As2TeSe2 (C2/m), Te on Se's site, site 4i at 0.14 0 0.97, in the growth that favours it most by r2SCAN+rVV10 with HSE06 band edges → ΔHf (EF = E_VBM + Eg/2) -0.01 eV
γ-BWO, W-on-Bi antisite defect (W_Bi), site 4a at 0.02 0.58 0.49, in the growth that favours it most by r2SCAN with HSE06 band edges (remark: further charges may be stable) → ΔHf (EF = E_VBM + Eg/2) -0.88 eV
orthorhombic ordered Cd₀.₅Zn₀.₅O (Pna2₁), substitutional Li on the Cd site (Li_Cd), in the growth that favours it most by r2SCAN with HSE06 band edges → ΔHf (EF = E_VBM + Eg/2) 1.29 eV
Ba2LaSbO6 (R-3), Mn on Sb's site, in the growth that favours it most by r2SCAN with HSE06 band edges → ΔHf (EF = E_VBM + Eg/2) -0.14 eV
tetragonal thulium oxyiodide (P4/nmm), substitutional N on the O site (N_O), in the growth that favours it most by r2SCAN+rVV10 with HSE06 band edges → ΔHf (EF = E_VBM + Eg/2) 0.53 eV
tetragonal BaTiO3 (P4mm), Co on Ti's site, in the growth that favours it most by r2SCAN with HSE06 band edges (remark: By its imaginary polar vibration the perfect crystal would distort at 0 K, and these numbers are for the undistorted form) → ΔHf (EF = E_VBM + Eg/2) 0.54 eV
rhombohedral La₂OSeF₂ (R3̄m), substitutional Zr on the La site (Zr_La), site 6c at 0 0 0.13, in the growth that favours it most by r2SCAN with HSE06 band edges (remark: further charges may be stable) → ΔHf (EF = E_VBM + Eg/2) -0.06 eV
α-quartz silicon dioxide, substitutional Hf on the Si site (Hf_Si), in the growth that favours it most by r2SCAN with HSE06 band edges → ΔHf (EF = E_VBM + Eg/2) 1.77 eV
CaF2 (Fm-3m), V on Ca's site, in the growth that favours it most by r2SCAN with HSE06 band edges → ΔHf (EF = E_VBM + Eg/2) -0.11 eV
orthorhombic MgScGaO₄ (Imma), Mg-on-Sc antisite defect (Mg_Sc), in the growth that favours it most by r2SCAN with HSE06 band edges (remark: further charges may be stable) → ΔHf (EF = E_VBM + Eg/2) 0.09 eV
orthorhombic barium orthosilicate (Pnma), substitutional Ni on the Si site (Ni_Si), in the growth that favours it most by r2SCAN with HSE06 band edges → ΔHf (EF = E_VBM + Eg/2) -0.18 eV
ABW-type RbAlSiO₄, substitutional Mn on the Al site (Mn_Al), in the growth that favours it most by r2SCAN with HSE06 band edges → ΔHf (EF = E_VBM + Eg/2) 0.69 eV
monoclinic tungsten(VI) oxide (P2₁/c), substitutional Cl on the O site (Cl_O), site 4e at 0.22 0.04 0.51, in the growth that favours it most by r2SCAN with HSE06 band edges (remark: further charges may be stable) → ΔHf (EF = E_VBM + Eg/2) -0.20 eV
monoclinic CuNbO₃ (C2/m), substitutional F on the O site (F_O), site 4i at 0.32 0 0.98, in the growth that favours it most by r2SCAN with HSE06 band edges (remark: further charges may be stable) → ΔHf (EF = E_VBM + Eg/2) 0.85 eV
orthorhombic silver metagermanate (P2₁2₁2₁), substitutional Al on the Ge site (Al_Ge), in equilibrium with the phases into which the crystal would decompose by r2SCAN with HSE06 band edges (remark: further charges may be stable) → ΔHf (EF = E_VBM + Eg/2) 1.02 eV
fluoborite (Mg₃(BO₃)F₃), O-on-F antisite defect (O_F), in the growth that favours it most by r2SCAN with HSE06 band edges → ΔHf (EF = E_VBM + Eg/2) 1.24 eV
monoclinic Ag₆W₃O₈(TeO₃)₄ (C2/c), substitutional Nb on the W site (Nb_W), site 8f at 0.16 0.31 0.34, in equilibrium with the phases into which the crystal would decompose by r2SCAN with HSE06 band edges (remark: further charges may be stable) → ΔHf (EF = E_VBM + Eg/2) 0.05 eV
monoclinic Ba₂LaTaO₆ (P2₁/c), La-on-Ba antisite defect (La_Ba), in the growth that favours it most by r2SCAN with HSE06 band edges (remark: further charges may be stable) → ΔHf (EF = E_VBM + Eg/2) -0.80 eV
Ca4Nb2O9 (P21/c), interstitial Ca, in the growth that favours it most by r2SCAN with HSE06 band edges (remark: further charges may be stable) → ΔHf (EF = E_VBM + Eg/2) 1.08 eV
Li2W2O7 (P-1), Cl on O's site, site 2i at 0.08 0.71 0.87, in the growth that favours it most by r2SCAN with HSE06 band edges (remark: further charges may be stable) → ΔHf (EF = E_VBM + Eg/2) 0.41 eV
benitoite-type KMgP₃O₉, substitutional Ba on the K site (Ba_K), in the growth that favours it most by r2SCAN with HSE06 band edges → ΔHf (EF = E_VBM + Eg/2) 0.48 eV
orthorhombic ordered Mg₀.₇₅Hg₀.₂₅O (Cmmm), substitutional Gd on the Hg site (Gd_Hg), in equilibrium with the phases into which the crystal would decompose by r2SCAN with HSE06 band edges (remark: further charges may be stable) → ΔHf (EF = E_VBM + Eg/2) 0.18 eV
monoclinic Sr₂Zr₃O₈ (C2/m), Sr interstitial (Srᵢ), in the growth that favours it most by r2SCAN with HSE06 band edges (remark: further charges may be stable) → ΔHf (EF = E_VBM + Eg/2) -0.74 eV
tetragonal potassium uranate (I4/mmm), substitutional Ta on the U site (Ta_U), in the growth that favours it most by r2SCAN with HSE06 band edges → ΔHf (EF = E_VBM + Eg/2) 0.92 eV
rhombohedral zinc hexafluorostannate (R3̄), Zn-on-Sn antisite defect (Zn_Sn), in the growth that favours it most by r2SCAN with HSE06 band edges (remark: further charges may be stable) → ΔHf (EF = E_VBM + Eg/2) 1.42 eV
rhombohedral indium gallium zinc oxide (R3m), K interstitial (Kᵢ), in the growth that favours it most by r2SCAN with HSE06 band edges → ΔHf (EF = E_VBM + Eg/2) 2.88 eV
monoclinic CaGe₄O₉ (C2), substitutional Cr on the Ge site (Cr_Ge), site 4c at 0.22 0.29 0.32, in the growth that favours it most by r2SCAN with HSE06 band edges → ΔHf (EF = E_VBM + Eg/2) 1.12 eV
hexagonal BaHfSi₃O₉ (P6̄c2), Hf-on-Si antisite defect (Hf_Si), in the growth that favours it most by r2SCAN with HSE06 band edges → ΔHf (EF = E_VBM + Eg/2) 1.90 eV
K2NiF4-type Sr₂HfO₄, substitutional N on the O site (N_O), site 4c at 0 0.5 0, in the growth that favours it most by r2SCAN with HSE06 band edges (remark: further charges may be stable; The perfect crystal gains by a distortion that a defect or a carrier set off in another calculation, so it is probably unstable at 0 K, and these numbers are for the undistorted form) → ΔHf (EF = E_VBM + Eg/2) 1.03 eV
kieserite (MgSO₄·H₂O), substitutional Cu on the Mg site (Cu_Mg), in the growth that favours it most by r2SCAN with HSE06 band edges → ΔHf (EF = E_VBM + Eg/2) 0.08 eV
Ba2OTe (P4/nmm), Te on O's site, in the growth that favours it most by r2SCAN+rVV10 with HSE06 band edges (remark: further charges may be stable) → ΔHf (EF = E_VBM + Eg/2) 3.58 eV
orthorhombic TiSn₃O₈ (Immm), substitutional Al on the Sn site (Al_Sn), site 2b at 0 0.5 0.5, in the growth that favours it most by r2SCAN with HSE06 band edges → ΔHf (EF = E_VBM + Eg/2) 0.90 eV